Computed values

Al1 Ga3 In2 N6 in Cm, monoclinic
functional: LDA
harmonic mean of the directional hole effective masses: 0.357 m_e

As1 F4 In1 in Cmmm, orthorhombic
functional: PBEsol
remark: doubtful
harmonic mean of the directional hole effective masses: 0.868 m_e

N1 Sc1 in P6₃/mmc, hexagonal
functional: LDA
remark: doubtful: the gap is so narrow that the bands may be inverted
harmonic mean of the directional hole effective masses: 0.326 m_e

ScInAl2N4 in P3m1, -2.25% biaxial strain in the (11-20) plane
functional: rSCAN
harmonic mean of the directional hole effective masses: 0.789 m_e
strain-induced change in total energy: 12.13 meV/atom
average in-plane stress (tensile positive): -6.563 GPa

ordered Hf₀.₅Ti₀.₅O₂ in P4̄m2, tetragonal, at p = 6 GPa
functional: r2SCAN
remark: doubtful
harmonic mean of the directional hole effective masses: 1.179 m_e

Lu2TaNbO8 in Immm, +2.4% uniaxial strain along [001]
functional: r2SCAN
harmonic mean of the directional hole effective masses: 2.677 m_e
strain-induced change in total energy: 6.149 meV/atom
uniaxial tensile stress (negative in compression): 6.764 GPa

Cu2ZnTiS4 in I-42m
functional: optB88-vdW
remark: doubtful
harmonic mean of the directional hole effective masses: 2.650 m_e

Br2 Mn1 in C2/m, monoclinic, +0.8% (001) biaxial strain
functional: r2SCAN+rVV10
remark: doubtful
harmonic mean of the directional hole effective masses: 1.366 m_e

ordered Sn₀.₂Si₀.₈C in R3m, rhombohedral, +0.5% (0001) biaxial strain
functional: GFN1-xTB (tight binding)
harmonic mean of the directional hole effective masses: 1.177 m_e
strain-induced change in total energy: 0.874 meV/atom
average in-plane stress (tensile positive): 2.392 GPa

Li1 S1 in P6₃/mmc, hexagonal
functional: PBEsol
harmonic mean of the directional hole effective masses: 0.786 m_e

BVO4 in I-4, at 6 GPa
functional: MS2
harmonic mean of the directional hole effective masses: 2.631 m_e

WMo3Te8 in Pmm2
functional: rev-vdW-DF2
remark: doubtful
harmonic mean of the directional hole effective masses: 1.526 m_e

Cd5 S1 Se5 Zn1 in Cm, monoclinic, +2.4% strain along the [010] axis, no transverse cell relaxation
functional: PBE
harmonic mean of the directional hole effective masses: 0.212 m_e
strain-induced change in total energy: 3.097 meV/atom
uniaxial tensile stress (negative in compression): 1.696 GPa

ScNbO4 in P-4m2, at 8 GPa
functional: GLLB-SC
harmonic mean of the directional hole effective masses: 1.550 m_e

Mg1 Pb2 S2 Se1 in Imm2, orthorhombic, +1% (100) biaxial strain
functional: GLLB-SC
harmonic mean of the directional hole effective masses: 0.371 m_e

Mg1 O5 Sn4 in P6₃mc, hexagonal
functional: PBEsol
harmonic mean of the directional hole effective masses: 1.643 m_e